Compound & Space group & Case & Theory & Remark & Result \\
\hline
tetragonal ThOSe & P4/nmm, no. 129 & tellurium-on-selenium substitution, substitution level 1/8 & r2SCAN meta-GGA & - & substitutional energy 1.30 eV \\
Ga3AlO6 & Cm & neutral O vacancy (site 5 of 6), 30-atom cell, from the pure elements & DFT (PBE) & doubtful: it includes the strain energy of another functional's geometry & defect formation energy 4.28 eV \\
Cd2HgCl6 & C2/m & - & DFT-LDA & without LO-TO splitting & highest Γ-point phonon frequency 233 cm⁻¹ \\
trigonal Ti3Ta3Ru4Cu2 & P-3m1, no. 164 & neutral ruthenium monovacancy (8-fold site), vs. pure elements, 36 atoms/cell & PET-OMat-S (machine-learned potential) & - & defect formation energy 2.22 eV \\